Computed values

## Zn2Pb3S5 in R3m
TM results
remark: doubtful: it includes the strain energy of another functional's geometry
formation energy per atom: -0.58 eV atom⁻¹

## VNbZrN3 in Imm2
MACE-MPA-0 (machine-learned potential) results
formation energy per atom: -1.20 eV atom⁻¹

## ordered Mg1.5Zn0.5InPN4 in P1
PBEsol results
formation energy per atom: -0.68 eV atom⁻¹

## Pt2UGe2 in P4/nmm
PET-OMat-S (machine-learned potential) results
formation energy per atom: -0.54 eV atom⁻¹

## Ga2Pt4ScMg in Amm2
r2SCAN results
formation energy per atom: -0.92 eV atom⁻¹

## Au4LaGe3 in P4/mmm
r2SCAN results
formation energy per atom: -0.37 eV atom⁻¹

## Mo7Zr4Ge6 in Im-3m
PBEsol results
formation energy per atom: -0.27 eV atom⁻¹

## NpTe2 in P4/nmm
mBEEF results
remark: doubtful: it includes the strain energy of another functional's geometry
formation energy per atom: -0.49 eV atom⁻¹

## Cu3SbTe4 in C2/m
WC results
remark: doubtful: it includes the strain energy of another functional's geometry
formation energy per atom: 0.11 eV atom⁻¹

## AgCu2Sb in P4/mmm
MS0 results
formation energy per atom: 0.08 eV atom⁻¹

## OsTa2 in P-3m1
MACE-MPA-0 (machine-learned potential) results
formation energy per atom: -0.15 eV atom⁻¹

## Sn2CdNiU2 in P-6m2
AM05 results
remark: doubtful: it includes the strain energy of another functional's geometry
formation energy per atom: 0.03 eV atom⁻¹

## NbAs2 in C2/m
MS2 results
remark: doubtful: it includes the strain energy of another functional's geometry
formation energy per atom: -0.63 eV atom⁻¹

## ordered Ba0.5Sr0.5Ge2 in P2/m
r2SCAN results
formation energy per atom: -0.59 eV atom⁻¹

## PtLa2Sb2 in P63/mmc
SevenNet-l3i5 (machine-learned potential) results
formation energy per atom: -1.23 eV atom⁻¹

## Ni6PdGe4 in P3m1
MACE-MPA-0 (machine-learned potential) results
formation energy per atom: -0.24 eV atom⁻¹

## Ba2NiCu3Si2 in P3m1
r2SCAN+rVV10 results
formation energy per atom: -0.33 eV atom⁻¹

## Nb5Ag3 in Cmm2
r2SCAN results
formation energy per atom: 0.11 eV atom⁻¹

## Sc4BP2 in I4/mmm
r2SCAN results
formation energy per atom: -0.93 eV atom⁻¹

## MoTi7 in P4/mmm
PET-OMAD-S (machine-learned potential) results
formation energy per atom: 0.04 eV atom⁻¹

## Ru3Ba2O8 in C2/m
MS-B86bl results
remark: doubtful: it includes the strain energy of another functional's geometry
formation energy per atom: -1.44 eV atom⁻¹

## InNi2La in Amm2
MS-PBEl results
remark: doubtful: it includes the strain energy of another functional's geometry
formation energy per atom: -0.32 eV atom⁻¹

## Al4NiCo3 in P3m1
HSE06 results
remark: doubtful: it includes the strain energy of another functional's geometry
formation energy per atom: -0.11 eV atom⁻¹

## SnHf3 in Cmcm
r2SCAN results
formation energy per atom: -0.25 eV atom⁻¹

## RhW2Ta in Fm-3m
r2SCAN results
formation energy per atom: 0.21 eV atom⁻¹

## PtBa4OI2 in P2/m
MACE-MPA-0 (machine-learned potential) results
formation energy per atom: -1.56 eV atom⁻¹

## ordered Ge0.8Si0.2C in R3m
MS1 results
remark: doubtful: it includes the strain energy of another functional's geometry
formation energy per atom: 0.84 eV atom⁻¹

## In5Cu3Ag2 in P3m1
PBEsol results
formation energy per atom: 0.14 eV atom⁻¹

## RuV in Imma
optB86b-vdW results
remark: doubtful: it includes the strain energy of another functional's geometry
formation energy per atom: -0.21 eV atom⁻¹

## NbLi3S2Se2 in Cc
MACE-MPA-0+D3(BJ) (machine-learned potential) results
formation energy per atom: -1.05 eV atom⁻¹

## Ni3CoY2Si4 in P-4m2
PET-OMat-S (machine-learned potential) results
formation energy per atom: -0.83 eV atom⁻¹

## ScTaN2O in P4mm
SevenNet-l3i5+D3(BJ) (machine-learned potential) results
formation energy per atom: -1.83 eV atom⁻¹